Calculated properties

amorphous InGaZnO4 (cooled at 3 K/ps), O atom (bonded to 1 Ga and 2 Zn; 3.33 Å from the defect) at an O vacancy holding one H (charge +1; as H on metal; the missing O was bonded to 2 In and 1 Ga; nearest metals Ga at 1.8 Å, In at 2.0 Å, In at 2.4 Å, Zn at 3.2 Å and Zn at 3.3 Å)
functional: LAK on r²SCAN geometries
remark: such values missed their lab check; a learned potential made the glass
C_Q (e²qQ/h) of ¹⁷O: 3.41 MHz